AgRh2Zr (P4/mmm) by r²SCAN => bare plasma frequency ω_pl 4.17 eV, rms electron group velocity at E_F 3.64 ×10⁵ m/s, bulk resistivity × electron mean free path 11.9 ×10⁻¹⁶ Ω m², plasma frequency along the direction where it is lowest 3.62 eV, ω_p,max 4.42 eV, ρ_0λ along the best axis 10.2 ×10⁻¹⁶ Ω m²
ZrIn2F6 (P-3m1) by r²SCAN => convex hull distance ΔE_hull 31 meV/atom, cohesive energy (E_coh) 4.80 eV per atom, theoretical density 3.78 g/cm³
SnKF3 (P-1) by r²SCAN => m* of holes at 17° from the a-axis 2.0 mₑ, effective mass of holes at 17° to the ac-plane normal 3.4 mₑ, m_h* (3° from c*) 20 mₑ
RaCr2P4O14 (P-1) by r2SCAN+U => energy separation to the next valence band of the same spin 0.02 eV